Relaxed structures from a DFT study of BCl3 adsorbed on fluorinated bixbyite In2O3(111), with 10.1 F per nm²

They can include metastable forms and reference structures, such as a clean host or a free molecule. Learned potentials proposed many of the starting structures, and made any amorphous part.

A slab (BCl3F18In48O63), relaxed in r2SCAN+rVV10 with the first 40 atoms held:
133
Lattice="14.3236 0 0 -7.1618 12.4046 0 0 0 30" pbc="T T F"
O -0.072 6.263 5
O 1.769 9.211 5
O -1.705 9.331 5
O 3.417 6.011 5.369
O -3.668 6.436 5.37
O 0.243 12.359 5.369
O 10.505 0.03 5.508
O 8.788 2.981 5.468
O 1.933 3.287 5.507
O 5.347 3.3 5.468
O 7.343 6.12 5.468
O 9.039 9.083 5.508
In -0.003 8.268 5.784
In 6.966 1.944 5.857
In 9.152 5.06 5.857
In 5.36 5.396 5.857
In -1.804 5.543 5.966
In 3.259 8.071 5.965
In -1.462 11.191 5.966
In 10.611 2.016 6.104
In 3.6 2.203 6.105
In 1.517 5.307 6.093
In 7.268 8.181 6.105
In -3.327 8.433 6.094
In 1.802 11.065 6.093
In 0.326 2.225 6.333
In -5.4 11.005 6.333
In 5.066 11.575 6.333
O 1.904 0.682 6.372
O 12.775 1.308 6.37
O 6.798 10.41 6.373
O 5.116 0.781 6.595
O 11.085 4.04 6.595
O 5.277 7.579 6.595
O -0.346 4.232 6.854
O 3.665 9.989 6.854
O -3.326 10.585 6.854
O 1.596 7.308 7.069
O -1.633 7.364 7.07
O 0.03 10.133 7.069
O 7.241 2.192 7.933
O 5.432 5.045 7.937
O 8.797 5.133 7.919
O 10.545 1.804 8.224
O 3.442 2.376 8.222
O 7.462 8.176 8.23
O -3.925 8.272 8.337
O 1.918 4.907 8.375
O 1.976 11.627 8.382
O 0.309 2.001 8.501
O -5.616 11.132 8.479
O 5.311 11.677 8.463
In 10.522 4.03 8.746
In 2.051 0.833 8.837
In 5.346 1.295 8.766
In 12.58 1.347 8.783
In 5.613 7.085 8.796
In 6.862 10.194 8.83
In 7.146 4.071 8.952
In 0.021 4.184 8.991
In -3.595 10.273 8.969
In 3.557 10.322 8.969
In 8.931 6.934 9.114
In 1.777 6.984 9.12
In -2.065 7.383 9.117
In 0.255 10.48 9.147
In 8.73 1.154 9.169
In 3.788 4.281 9.163
O 5.18 9.048 9.516
O -3.25 12.307 9.461
O -1.934 3.404 9.554
O -0.273 6.327 9.591
O -1.592 9.472 9.561
O 6.854 0.115 9.674
O 3.812 6.464 9.743
O 1.826 9.043 9.72
O 10.789 5.912 9.763
O 5.483 3.106 9.95
O 8.931 3.225 9.937
O 7.104 5.908 9.953
O 1.764 0.826 10.945
O 12.742 0.933 10.884
O 7.167 10.463 10.953
O 3.712 10.807 11.027
O -3.856 10.128 11.124
O 0.169 4.064 11.153
O 3.309 4.141 11.243
O 8.834 7.575 11.155
O 9.016 0.858 11.348
F 1.713 6.453 11.33
O -2.027 7.457 11.486
O 0.176 10.572 11.502
F 5.795 7.423 11.596
In -1.565 2.947 11.682
In -1.685 9.473 11.729
In -3.718 12.187 11.675
In 0.078 0.025 11.826
In -0.36 6.179 11.78
In 5.311 9.519 11.754
In 7.026 0.235 11.857
O 5.075 0.951 11.932
In 3.81 6.358 11.911
In 10.529 6.465 11.943
In 1.998 9.571 11.917
F 7.112 2.64 12.04
In 9.217 2.962 12.036
In 7.434 6.097 12.043
In 10.906 0.175 12.122
In 4.914 2.988 12.065
In 8.755 9.377 12.194
F -2.173 4.96 12.355
F 5.56 5.044 12.375
O 9.186 4.977 12.35
O 3.596 8.383 12.417
F 0.261 8.181 12.522
O 11.069 2.219 12.637
In 1.703 3.768 12.566
F 0.061 2.031 12.915
F -2.225 10.949 13.021
F -5.446 11.437 13.002
F 5.55 11.667 12.983
F 3.009 2.341 13.22
F -4.061 8.229 13.242
F 6.907 9.286 13.19
F 2.536 11.193 13.275
F 0.344 5.153 13.48
F 2.982 5.288 13.514
F 7.541 6.799 13.87
F 8.403 2.792 14.266
Cl 7.291 0.34 14.395
Cl 5.702 3.013 14.645
B 7.379 2.195 14.994
Cl 7.685 2.183 16.749

A slab (BCl3F18In48O63), relaxed in r2SCAN+rVV10 with the first 40 atoms held:
133
Lattice="14.3236 0 0 -7.1618 12.4046 0 0 0 30" pbc="T T F"
O -0.072 6.263 5
O 1.769 9.211 5
O -1.705 9.331 5
O 3.417 6.011 5.369
O -3.668 6.436 5.37
O 0.243 12.359 5.369
O 10.505 0.03 5.508
O 8.788 2.981 5.468
O 1.933 3.287 5.507
O 5.347 3.3 5.468
O 7.343 6.12 5.468
O 9.039 9.083 5.508
In -0.003 8.268 5.784
In 6.966 1.944 5.857
In 9.152 5.06 5.857
In 5.36 5.396 5.857
In -1.804 5.543 5.966
In 3.259 8.071 5.965
In -1.462 11.191 5.966
In 10.611 2.016 6.104
In 3.6 2.203 6.105
In 1.517 5.307 6.093
In 7.268 8.181 6.105
In -3.327 8.433 6.094
In 1.802 11.065 6.093
In 0.326 2.225 6.333
In -5.4 11.005 6.333
In 5.066 11.575 6.333
O 1.904 0.682 6.372
O 12.775 1.308 6.37
O 6.798 10.41 6.373
O 5.116 0.781 6.595
O 11.085 4.04 6.595
O 5.277 7.579 6.595
O -0.346 4.232 6.854
O 3.665 9.989 6.854
O -3.326 10.585 6.854
O 1.596 7.308 7.069
O -1.633 7.364 7.07
O 0.03 10.133 7.069
O 7.247 2.197 7.926
O 5.411 5.038 7.936
O 8.796 5.136 7.925
O 10.551 1.814 8.214
O 3.434 2.372 8.215
O 7.463 8.185 8.226
O 1.91 4.911 8.378
O -3.929 8.291 8.359
O 1.99 11.614 8.355
O 0.304 1.998 8.504
O -5.61 11.136 8.488
O 5.317 11.675 8.471
In 2.051 0.84 8.846
In 5.35 1.295 8.759
In 12.577 1.35 8.787
In 10.497 4.025 8.776
In 5.593 7.087 8.775
In 6.868 10.194 8.836
In 7.147 4.057 8.967
In 0.01 4.183 8.994
In -3.577 10.295 8.975
In 3.568 10.321 8.977
In 8.741 1.161 9.126
In 8.924 6.944 9.118
In 1.762 6.983 9.113
In -2.066 7.391 9.114
In 0.269 10.479 9.133
In 3.776 4.273 9.169
O 5.197 9.039 9.543
O -3.242 12.326 9.489
O 6.849 0.096 9.646
O -1.948 3.404 9.554
O -0.288 6.327 9.597
O -1.582 9.474 9.558
O 1.837 9.042 9.724
O 10.784 5.932 9.765
O 3.801 6.476 9.757
O 5.474 3.088 9.94
O 7.072 5.925 9.901
O 8.919 3.241 9.995
O 12.745 0.936 10.897
O 1.78 0.835 10.953
O 7.185 10.465 10.976
O 3.738 10.782 11.046
O -3.809 10.169 11.145
O 9.079 0.818 11.18
O 0.141 4.051 11.151
O 3.265 4.086 11.223
O 8.777 7.539 11.198
F 1.681 6.466 11.31
O -2.024 7.478 11.51
O 0.189 10.556 11.497
In -1.615 2.958 11.685
F 5.941 7.456 11.739
In -1.674 9.492 11.725
In -3.654 12.271 11.7
In 0.093 0.043 11.84
In 7.111 0.192 11.828
In -0.374 6.17 11.794
In 5.36 9.517 11.782
In 3.73 6.41 11.912
In 10.536 6.485 11.93
In 2.018 9.579 11.913
O 5.195 1.013 11.969
F 7.081 3.577 11.967
In 7.406 5.909 11.957
In 10.896 0.185 12.083
In 4.933 3.053 12.086
In 8.79 9.412 12.144
In 9.092 2.91 12.194
F 5.381 5.209 12.302
F -2.182 4.968 12.355
O 9.22 5.027 12.399
O 3.625 8.409 12.449
F 0.282 8.18 12.527
O 11.022 2.217 12.645
In 1.68 3.715 12.554
F 0.042 2.028 12.924
F -2.15 11.014 13.009
F -5.418 11.465 12.995
F 5.557 11.619 12.968
F 2.993 2.256 13.179
F 7.021 9.198 13.246
F 2.422 11.267 13.231
F 7.824 1.453 13.298
F -4.122 8.221 13.271
F 0.307 5.112 13.476
F 2.889 5.29 13.478
F 7.028 5.631 14.181
Cl 5.524 3.348 14.613
Cl 8.599 3.626 15.041
B 7.003 4.555 15.11
Cl 6.632 5.157 16.755

A slab (BCl3F18In48O63), relaxed in r2SCAN+rVV10 with the first 40 atoms held:
133
Lattice="14.3236 0 0 -7.1618 12.4046 0 0 0 30" pbc="T T F"
O -0.072 6.263 5
O 1.769 9.211 5
O -1.705 9.331 5
O 3.417 6.011 5.369
O -3.668 6.436 5.37
O 0.243 12.359 5.369
O 10.505 0.03 5.508
O 8.788 2.981 5.468
O 1.933 3.287 5.507
O 5.347 3.3 5.468
O 7.343 6.12 5.468
O 9.039 9.083 5.508
In -0.003 8.268 5.784
In 6.966 1.944 5.857
In 9.152 5.06 5.857
In 5.36 5.396 5.857
In -1.804 5.543 5.966
In 3.259 8.071 5.965
In -1.462 11.191 5.966
In 10.611 2.016 6.104
In 3.6 2.203 6.105
In 1.517 5.307 6.093
In 7.268 8.181 6.105
In -3.327 8.433 6.094
In 1.802 11.065 6.093
In 0.326 2.225 6.333
In -5.4 11.005 6.333
In 5.066 11.575 6.333
O 1.904 0.682 6.372
O 12.775 1.308 6.37
O 6.798 10.41 6.373
O 5.116 0.781 6.595
O 11.085 4.04 6.595
O 5.277 7.579 6.595
O -0.346 4.232 6.854
O 3.665 9.989 6.854
O -3.326 10.585 6.854
O 1.596 7.308 7.069
O -1.633 7.364 7.07
O 0.03 10.133 7.069
O 7.246 2.195 7.918
O 5.447 5.059 7.936
O 8.802 5.153 7.927
O 10.553 1.806 8.21
O 3.438 2.373 8.213
O 7.468 8.172 8.243
O 1.975 11.607 8.349
O 1.906 4.915 8.351
O -3.928 8.278 8.364
O 0.314 1.997 8.502
O -5.606 11.146 8.489
O 5.31 11.677 8.466
In 5.361 1.284 8.738
In 12.584 1.349 8.779
In 10.509 4.025 8.76
In 5.62 7.086 8.814
In 6.867 10.199 8.824
In 2.058 0.845 8.857
In 7.167 4.077 8.951
In 0.011 4.186 8.986
In -3.583 10.282 8.984
In 3.557 10.323 8.972
In 8.736 1.145 9.102
In 3.776 4.301 9.109
In 1.762 6.99 9.117
In -2.068 7.387 9.127
In 0.247 10.478 9.144
In 8.93 6.94 9.171
O -1.944 3.397 9.547
O 5.19 9.052 9.523
O -3.229 12.324 9.491
O -0.285 6.323 9.594
O -1.589 9.473 9.589
O 6.849 0.101 9.669
O 3.803 6.479 9.734
O 1.818 9.055 9.726
O 10.791 5.904 9.778
O 5.482 3.1 9.879
O 8.912 3.217 9.945
O 7.103 5.894 9.989
O 12.779 0.933 10.88
O 1.825 0.878 10.982
O 7.184 10.473 10.95
O 3.728 10.782 11.042
O 0.164 4.035 11.126
O -3.841 10.16 11.143
O 9.084 0.806 11.168
O 3.278 4.138 11.17
O 8.856 7.535 11.242
F 1.701 6.422 11.291
O -2.033 7.453 11.504
F 5.8 7.381 11.6
O 0.158 10.566 11.552
In -1.582 2.941 11.676
In -3.623 12.256 11.684
In 0.114 0.041 11.83
In -0.358 6.163 11.797
In -1.701 9.473 11.774
In 5.321 9.485 11.752
In 7.134 0.212 11.869
In 4.927 3.074 11.939
In 3.771 6.384 11.918
In 1.997 9.578 11.915
O 5.224 1.055 12.006
F 7.038 3.515 12.042
In 10.547 6.391 11.96
In 10.918 0.175 12.089
In 9.119 2.873 12.072
In 7.403 5.923 12.093
In 8.728 9.414 12.159
F -2.146 4.936 12.364
O 9.244 4.909 12.419
O 3.587 8.396 12.441
In 1.706 3.715 12.524
F 0.314 8.148 12.464
O 11.044 2.203 12.618
F 5.335 5.104 12.619
F 0.101 2.035 12.921
F -2.203 11.093 12.96
F -5.441 11.483 12.996
F 5.564 11.677 12.972
F 3.166 2.43 13.234
F 6.889 9.257 13.185
F 2.41 11.282 13.228
F 7.922 1.512 13.341
F 0.298 5.035 13.46
F 2.837 5.311 13.467
Cl -4.016 8.305 13.826
F 7.371 6.615 13.921
F -0.992 9.357 14.567
Cl -1.191 6.817 15.247
B -1.384 8.527 15.521
Cl -1.995 9.171 17.005
